Simulation summary

ZnAl2Te4 in I-4, Zn vacancy by r2SCAN+rVV10 with HSE06 band edges (remark: further charges may be stable) => trap level E_t − E_v (-1/-2) 0.98 eV, trap depth E_c − E_t (-1/-2) 1.47 eV
rhombohedral hafnium disulfide in R3̄m, no. 166, fluorine replacing sulfur, 6c site (0, 0, 0.21), most favorable growth conditions for this defect by r2SCAN+rVV10 with HSE06 band edges => formation energy E_f of the defect with charge +1 for a Fermi level at the top of the valence band -0.71 eV, formation energy E_f of the defect with charge 0 for a Fermi level at the top of the valence band 1.09 eV